Calculated properties

Formula, Case, Functional, net spin magnetization summed over all Al sites [electrons], net spin magnetization summed over all Cu sites [electrons], net spin magnetization summed over all O sites [electrons]
alpha-Al2O3, "Cu-for-Al substitution, q = -1, S = 1/2, approximately C1 symmetry", HSE06, 0.00, 0.78, 0.21